Calculated properties

r2SCAN gives Y2VAu3 in R-3m a mass density of 10.93 g/cc, an avg. NN distance r_NN of 2.909 angstrom, a unit cell dimension a of 5.670 angstrom, a c lattice constant of 13.42 angstrom and an avg. NN distance at the Au site (12 neighbors) of 3.047 angstrom.
r2SCAN gives Ca3SSe2 in P-3m1, no. 164 a mass density of 3.407 g/cc, an avg. NN distance r_NN of 2.921 angstrom, a unit cell dimension a of 4.145 angstrom, a c lattice constant of 10.16 angstrom and an avg. NN distance at the Ca site (6 neighbors) of 2.932 angstrom.